DFT results

| Crystal | Symmetry | System | Theory | Result |
|---|---|---|---|---|
| WC-type niobium nitride | - | Re-for-Nb substitution, substitution level 1/18 | PBEsol | density of states within about 0.4 eV of the Fermi level 0.141 states/eV per atom |
| Al4NiCo2Ir | R-3m, rhombohedral | - | r2SCAN | density of states within about 0.4 eV of the Fermi level 0.241 states/eV per atom; spin polarisation near the Fermi level 26.73 %; largest spin moment on one atom 0.886 μB |